First-principles data

With hybrid DFT (HSE06), we obtain for eta-Hf3N2 a density of states within about 0.2 eV of the Fermi level of 0.206 states/eV per atom.
Calculations on CdHgSe2 (Pmn21) with Stillinger-Weber (force field) yield a volume of 28 Å³/atom.
With DFT-LDA, we obtain for LaTiN2 (P4/mmm) a density of states within about 0.2 eV of the Fermi level of 0.505 states/eV per atom and a mean Fermi velocity of 2.759 10⁵ m/s.
Calculations on Ag1 Co1 Hf4 (P4/mmm) with hybrid DFT (HSE06) (remark: without LO-TO splitting) yield a highest zone-center phonon frequency of 181 cm-1.
Calculations on KBa2TaO5 (Immm) with MACE-MPA-0 (machine-learned potential) yield a formation energy of -2.8 eV/atom.
With DFT (r2SCAN), we obtain for cadmium cyanamide (I-42d) a calculated band gap of 2.8 eV.
Calculations on C6 Pb1 Si5 (Pmm2) with WC yield a hole mass (harmonic mean over directions) of 0.691 m_e.
With r2SCAN+D3(BJ), we obtain for O1 Sb2 Se2 (C2/m) a formation energy of -0.7 eV/atom.